DFT results

compound  space group  system  method  ionization potential [eV]
AgMoO2(AsO4)  P212121  (010) surface  DFT-r2SCAN  7.22